Computed values

LAK on r2SCAN geometries run on amorphous multicomponent oxide with In, Ga and Zn cations in a mole ratio of 2:1:3, Zn atom (bonded to 4 O at 1.97 to 2.07 Å), defect-free quenched configuration #7 (remark: such values missed their lab check; a learned potential made the glass) finished: zinc-67 quadrupolar coupling C_Q = -17.5 MHz
LAK on r2SCAN geometries run on amorphous oxide of Ga and Zn in the atomic ratio 1:2, Zn atom (bonded to 4 O at 1.95 to 2.04 Å), defect-free quenched configuration #7 (remark: such values missed their lab check; a learned potential made the glass) finished: zinc-67 quadrupolar coupling C_Q = 20.3 MHz
LAK on r2SCAN geometries run on amorphous oxide of Ga and Zn in the atomic ratio 1:5, Zn atom (bonded to 4 O at 1.92 to 2.01 Å), defect-free quenched configuration #4 (remark: such values missed their lab check; a learned potential made the glass; the sign means little, as η is near 1) finished: zinc-67 quadrupolar coupling C_Q = -12.0 MHz
r2SCAN run on amorphous oxide of In and Zn in the atomic ratio 1:3, Zn atom (bonded to 4 O; 3.17 Å from the defect) at an O vacancy holding one H (charge +1; as H on metal; the missing O was bonded to 1 In and 3 Zn; nearest metals Zn at 1.7 Å, Zn at 2.2 Å, In at 2.2 Å, Zn at 2.5 Å and Zn at 3.2 Å) (remark: such values missed their lab check; a learned potential made the glass) finished: zinc-67 quadrupolar coupling C_Q = 30.1 MHz, asymmetry parameter η of the electric field gradient tensor = 0.66
r2SCAN with semicore states run on amorphous oxide of In and Zn in the atomic ratio 1:2, Zn atom (bonded to 4 O at 1.90 to 2.06 Å) (the higher in coupling of 2 such), defect-free quenched configuration #5 (remark: such values missed their lab check; a learned potential made the glass) finished: zinc-67 quadrupolar coupling C_Q = 22.9 MHz
r2SCAN run on amorphous In-Zn oxide (In:Zn = 1:5), Zn atom (bonded to 5 O; 2.55 Å from the defect) at interstitial H (charge +1; as a hydroxyl; nearest metals Zn at 2.4 Å, Zn at 2.5 Å, Zn at 2.5 Å, Zn at 2.6 Å and Zn at 2.6 Å) (remark: such values missed their lab check; a learned potential made the glass; includes a lasting rearrangement of the glass) finished: zinc-67 quadrupolar coupling C_Q = 22.2 MHz, asymmetry parameter η of the electric field gradient tensor = 0.38
LAK on r2SCAN geometries run on amorphous oxide of Ga and Zn in the atomic ratio 1:1, Zn atom (bonded to 4 O; 2.85 Å from the defect) at an O vacancy holding one H (charge +1; as H on metal; the missing O was bonded to 1 Ga and 2 Zn; nearest metals Zn at 2.0 Å, Ga at 2.1 Å, Zn at 2.3 Å, Ga at 2.9 Å and Ga at 3.2 Å) (remark: such values missed their lab check; a learned potential made the glass) finished: zinc-67 quadrupolar coupling C_Q = 20.3 MHz
LAK on r2SCAN geometries run on amorphous multicomponent oxide with In, Ga and Zn cations in a mole ratio of 1:1:2, Zn atom (bonded to 4 O; 3.57 Å from the defect) at an O vacancy holding one H (charge -1; as H on metal; the missing O was bonded to 1 In, 1 Ga and 2 Zn; nearest metals In at 1.6 Å, Ga at 1.6 Å, Zn at 2.5 Å, Ga at 2.9 Å and Zn at 2.9 Å) (remark: such values missed their lab check; a learned potential made the glass; metals trap two of the electrons, and in HSE06 such forms are almost never as stable as charge +1) finished: zinc-67 quadrupolar coupling C_Q = -18.1 MHz
LAK on r2SCAN geometries run on amorphous multicomponent oxide with In, Ga and Zn cations in a mole ratio of 1:3:6, Zn atom (bonded to 4 O; 3.90 Å from the defect) at interstitial H (charge +1; as a hydroxyl; nearest metals Ga at 2.4 Å, Zn at 2.6 Å, Zn at 2.6 Å, Ga at 2.8 Å and Zn at 3.1 Å) (remark: such values missed their lab check; a learned potential made the glass) finished: zinc-67 quadrupolar coupling C_Q = 24.7 MHz
HSE06 on r2SCAN geometries run on amorphous oxide of Ga and Zn in the atomic ratio 2:1, Zn atom (bonded to 4 O; 3.81 Å from the defect) (the lower in coupling of 2 such) at an O vacancy (charge 0; the missing O was bonded to 2 Ga and 1 Zn; nearest metals Ga at 1.4 Å, Ga at 1.7 Å, Zn at 2.1 Å, Ga at 3.5 Å and Ga at 3.8 Å) (remark: such values missed their lab check; a learned potential made the glass; the sign means little, as η is near 1) finished: zinc-67 quadrupolar coupling C_Q = -22.6 MHz